{"formula": "F-43m CdTe host with chlorine incorporated at 3.12% of the tellurium lattice positions (4.5×10²⁰ cm⁻³)", "case": "ordered doping with neutral centers, lattice parameters constrained to undoped r2SCAN+rVV10 values, excluding spin-orbit coupling", "xc": "r2SCAN", "remark": "not checked against measurements", "E_F − E_C (rigid-band approximation, undoped host at the same electron concentration) [eV]": 1.003, "density of states at E_F with the host bands unperturbed and E_F shifted to give the same electron concentration [per eV per cm³]": 1.9e+21}
{"formula": "F-43m BP host with germanium incorporated at 1.56% of the boron lattice positions (6.7×10²⁰ cm⁻³)", "case": "neutral dopants on a regular lattice, r2SCAN cell of the dopant-free crystal, SOC off", "xc": "TASK on r²SCAN geometries", "remark": "not checked against measurements", "electron Fermi energy (E_F − E_c) with the donors replaced by host atoms and their electrons compensated by jellium [eV]": 0.199}
{"formula": "P-4m2 phase of Si3Ge with tellurium substituted for 3.12% of its germanium atoms (3.8×10²⁰ dopants per cm³)", "case": "neutral dopants arranged periodically in an ordered alloy, fixed undoped r2SCAN cell, without spin-orbit interaction", "xc": "LAK on r²SCAN geometries", "remark": "not checked against measurements; the sampled k-points may miss some valleys", "electron Fermi energy (E_F − E_c) with the donors replaced by host atoms and their electrons compensated by jellium [eV]": 0.360}
{"formula": "SnO2 (P42/mnm) heavily doped with I to 1.7×10²¹ cm⁻³ (3.12% substitution of O)", "case": "dopants neutral and periodically arranged, cell fixed at undoped r2SCAN, Wyckoff site symmetry m, no SOC", "xc": "TASK on r²SCAN geometries", "remark": "not checked against measurements; the host is distorted throughout the cell; another form is close in energy, and other methods may prefer it", "E_F − E_C (rigid-band approximation, undoped host at the same electron concentration) [eV]": 1.494, "density of states at E_F with the host bands unperturbed and E_F shifted to give the same electron concentration [per eV per cm³]": 2.3e+21}
{"formula": "ZnTe (F-43m) with Al on 3.12% of the Zn sites (5.6×10²⁰ cm⁻³)", "case": "periodic array of neutral dopants, at the undoped r2SCAN+rVV10 lattice, no spin-orbit coupling", "xc": "r2SCAN", "remark": "not checked against measurements; the sampled k-points may miss some valleys", "electron Fermi energy (E_F − E_c) with the donors replaced by host atoms and their electrons compensated by jellium [eV]": 0.576}
{"formula": "F-43m GaP host with silicon incorporated at 3.12% of the gallium lattice positions (7.7×10²⁰ cm⁻³)", "case": "neutral dopants on a regular lattice, r2SCAN cell of the dopant-free crystal, SOC off", "xc": "HSE06 on r²SCAN geometries", "remark": "not checked against measurements; the sampled k-points may miss some valleys", "electron Fermi energy (E_F − E_c) with the donors replaced by host atoms and their electrons compensated by jellium [eV]": 0.232}
{"formula": "Ti-substituted R3m InGaZnO4 (Zn-site fraction 4%, dopant density 4.9×10²⁰ cm⁻³)", "case": "host crystal with unmixed Ga and Zn layers at its undoped r2SCAN lattice constants, regularly spaced neutral dopants, without spin-orbit effects", "xc": "LAK on r²SCAN geometries", "remark": "not checked against measurements", "electron Fermi energy (E_F − E_c) with the donors replaced by host atoms and their electrons compensated by jellium [eV]": 1.109}
{"formula": "Ge-doped InN (P63mc, 6.25% of In sites substituted, 2.0×10²¹ cm⁻³)", "case": "neutral dopants on a regular lattice, r2SCAN cell of the dopant-free crystal, SOC off", "xc": "LAK on r²SCAN geometries", "remark": "not checked against measurements", "E_F relative to the CB edge [eV]": 2.027}
{"formula": "BAs (F-43m) with Te on 6.25% of the As sites (2.3×10²¹ cm⁻³)", "case": "periodic array of neutral dopants, at the undoped r2SCAN lattice, no spin-orbit coupling", "xc": "HSE06 on r²SCAN geometries", "remark": "not checked against measurements", "electron Fermi energy (E_F − E_c) with the donors replaced by host atoms and their electrons compensated by jellium [eV]": 0.459}
{"formula": "Zn2SnO4 (P4122) with 3.12% of the Zn atoms replaced by Al (7.7×10²⁰ cm⁻³)", "case": "dopants: neutral and periodic, site neighbors: 6 O, lattice: undoped r2SCAN, SOC: off", "xc": "LAK on r²SCAN geometries", "remark": "not checked against measurements", "electron Fermi energy (E_F − E_c) with the donors replaced by host atoms and their electrons compensated by jellium [eV]": 0.947}
{"formula": "InGaZnO4 (R3m) with Ce on 11.1% of the In sites (1.4×10²¹ cm⁻³)", "case": "crystal with Ga and Zn in separate layers, periodic array of neutral dopants, at the undoped r2SCAN lattice, no spin-orbit coupling", "xc": "LAK on r²SCAN geometries", "remark": "not checked against measurements; dopant states pin the Fermi level, so the carrier count is an estimate", "E_F − E_C (rigid-band approximation, undoped host at the same electron concentration) [eV]": 0.702, "density of states at E_F with the host bands unperturbed and E_F shifted to give the same electron concentration [per eV per cm³]": 1.1e+21}
{"formula": "Zn2SnO4 (P4122) with 6.25% of the Sn atoms replaced by Ta (7.7×10²⁰ cm⁻³)", "case": "neutral dopants on a regular lattice, r2SCAN cell of the dopant-free crystal, SOC off", "xc": "LAK on r²SCAN geometries", "remark": "not checked against measurements", "electron Fermi energy (E_F − E_c) with the donors replaced by host atoms and their electrons compensated by jellium [eV]": 0.947}
{"formula": "MgZnO2 (Pmc21) with Ga on 12.5% of the Mg sites (2.6×10²¹ cm⁻³)", "case": "ordered alloy, periodic array of neutral dopants, at the undoped r2SCAN lattice, no spin-orbit coupling", "xc": "LAK on r²SCAN geometries", "remark": "not checked against measurements", "E_F − E_C (rigid-band approximation, undoped host at the same electron concentration) [eV]": 1.553, "density of states at E_F with the host bands unperturbed and E_F shifted to give the same electron concentration [per eV per cm³]": 3.4e+21}
{"formula": "GaP (F-43m) with S on 6.25% of the P sites (1.5×10²¹ cm⁻³)", "case": "periodic array of neutral dopants, at the undoped r2SCAN lattice, no spin-orbit coupling", "xc": "TASK on r²SCAN geometries", "remark": "not checked against measurements; the sampled k-points may miss some valleys", "E_F relative to the CB edge [eV]": 0.304}
{"formula": "In2O3 (cubic, Ia-3) with a substitutional Br content of 4.8×10²⁰/cm³ (1.04% of O lattice sites)", "case": "neutral dopants on a regular lattice, r2SCAN cell of the dopant-free crystal, SOC off", "xc": "r2SCAN", "remark": "not checked against measurements", "electron Fermi energy (E_F − E_c) with the donors replaced by host atoms and their electrons compensated by jellium [eV]": 0.846}
{"formula": "MgZnO2 (Pmc21) with Mo replacing 6.25% of the Mg atoms, i.e. 1.3×10²¹ Mo atoms per cm³", "case": "ordered alloy, periodic array of neutral dopants, at the undoped r2SCAN lattice, site symmetry 1, no spin-orbit coupling", "xc": "LAK on r²SCAN geometries", "remark": "not checked against measurements; another form is close in energy, and other methods may prefer it", "E_F − E_C (rigid-band approximation, undoped host at the same electron concentration) [eV]": 1.084, "density of states at E_F with the host bands unperturbed and E_F shifted to give the same electron concentration [per eV per cm³]": 2.3e+21}
{"formula": "InGaZnO4 (R3m) with Lu on 11.1% of the Zn sites (1.4×10²¹ cm⁻³)", "case": "crystal with Ga and Zn in separate layers, periodic array of neutral dopants, at the undoped r2SCAN lattice, no spin-orbit coupling", "xc": "r2SCAN", "remark": "not checked against measurements", "electron Fermi energy (E_F − E_c) with the donors replaced by host atoms and their electrons compensated by jellium [eV]": 1.344}
{"formula": "cubic SrTiO3 (Pm-3m) with Nb on 3.7% of the Ti sites (6.2×10²⁰ cm⁻³)", "case": "periodic array of neutral dopants, at the undoped r2SCAN lattice, no spin-orbit coupling", "xc": "TASK on r²SCAN geometries", "remark": "not checked against measurements; forms that distort the whole host were lower", "E_F − E_C (rigid-band approximation, undoped host at the same electron concentration) [eV]": 0.102, "density of states at E_F with the host bands unperturbed and E_F shifted to give the same electron concentration [per eV per cm³]": 1e+22}
{"formula": "MgZnO2 (Pmc21) with In on 12.5% of the Mg sites (2.6×10²¹ cm⁻³)", "case": "ordered alloy, periodic array of neutral dopants, at the undoped r2SCAN lattice, no spin-orbit coupling", "xc": "HSE06 on r²SCAN geometries", "remark": "not checked against measurements; the Fermi level is uncertain", "E_F relative to the CB edge [eV]": 1.491}
{"formula": "F-43m AlAs host with selenium incorporated at 1.56% of the arsenic lattice positions (3.4×10²⁰ cm⁻³)", "case": "neutral dopants on a regular lattice, r2SCAN cell of the dopant-free crystal, SOC off", "xc": "LAK on r²SCAN geometries", "remark": "not checked against measurements", "E_F − E_C (rigid-band approximation, undoped host at the same electron concentration) [eV]": 0.198, "density of states at E_F with the host bands unperturbed and E_F shifted to give the same electron concentration [per eV per cm³]": 2.8e+21}
{"formula": "Ge-substituted R3m InGaZnO4 (Zn-site fraction 4%, dopant density 4.9×10²⁰ cm⁻³)", "case": "host crystal with unmixed Ga and Zn layers at its undoped r2SCAN lattice constants, regularly spaced neutral dopants, without spin-orbit effects", "xc": "TASK on r²SCAN geometries", "remark": "not checked against measurements", "E_F relative to the CB edge [eV]": 1.057}
{"formula": "P-4m2 phase of Si3Ge with bismuth substituted for 1.04% of its silicon atoms (3.8×10²⁰ dopants per cm³)", "case": "ordered alloy, charge-neutral dopants repeated periodically, Si_2Ge_2-coordinated site, cell at the pristine-host r2SCAN lattice, site symmetry mm2 (C2v), spin-orbit omitted", "xc": "LAK on r²SCAN geometries", "remark": "not checked against measurements; another form is close in energy, and other methods may prefer it; the sampled k-points may miss some valleys", "E_F relative to the CB edge [eV]": 0.246}
{"formula": "P-4m2 phase of GaAlAs2 with silicon substituted for 6.25% of its aluminum atoms (6.8×10²⁰ dopants per cm³)", "case": "neutral dopants arranged periodically in an ordered alloy, fixed undoped r2SCAN cell, without spin-orbit interaction", "xc": "LAK on r²SCAN geometries", "remark": "not checked against measurements; the sampled k-points may miss some valleys", "E_F relative to the CB edge [eV]": 0.375}
{"formula": "MgZnO2 (Pmc21) with Si replacing 12.5% of the Mg atoms, i.e. 2.6×10²¹ Si atoms per cm³", "case": "neutral dopants arranged periodically in an ordered alloy, fixed undoped r2SCAN cell, without spin-orbit interaction", "xc": "r2SCAN", "remark": "not checked against measurements; the Fermi level is uncertain", "E_F relative to the CB edge [eV]": 2.080}